First-principles data

hexagonal BN, H interstitial complexed with a B antisite on the N site, at the measured lattice, charge 0, Cs symmetry, atom: the defect's H, with 2 B as neighbours | r2SCAN | single-atom (Einstein) wavenumber (stiffest axis, with all other atoms held): 2267 cm-1 | single-atom (Einstein) wavenumber (middle axis, with all other atoms held): 1404 cm-1 | single-atom (Einstein) wavenumber (softest axis, with all other atoms held): 755 cm-1
diamond cubic Si in Fd-3m, Zn on Si's site next to interstitial Li, charge 0, nearly C3v symmetry, atom: the defect's Li, with 1 Zn and 9 Si as neighbours | HSE06 at r2SCAN's lattice | single-atom (Einstein) wavenumber (stiffest axis, with all other atoms held, 64-site cell, one k-point): 414 cm-1
beta-Ga2O3 in C2/m, Be on Ga's site next to S on O's site, charge +1, at a 4-fold site of Ga and a 3-fold site of O, C1 symmetry, atom: the defect's S, with 1 O, 1 Be and 2 Ga as neighbours | r2SCAN | single-atom (Einstein) wavenumber (stiffest axis, with all other atoms held): 437 cm-1 | single-atom (Einstein) wavenumber (middle axis, with all other atoms held): 376 cm-1 | single-atom (Einstein) wavenumber (softest axis, with all other atoms held): 299 cm-1
diamond-cubic Ge in Fd-3m, cubic, Sn on a lattice site complexed with N on a lattice site, at the measured lattice, charge -1, Cs symmetry, atom: the defect's N, with 2 Ge and 1 Sn as neighbours | r2SCAN (remark: the structure may be metastable in r2SCAN) | single-atom (Einstein) wavenumber (stiffest axis, with all other atoms held): 601 cm-1 | single-atom (Einstein) wavenumber (middle axis, with all other atoms held): 523 cm-1 | single-atom (Einstein) wavenumber (softest axis, with all other atoms held): 176 cm-1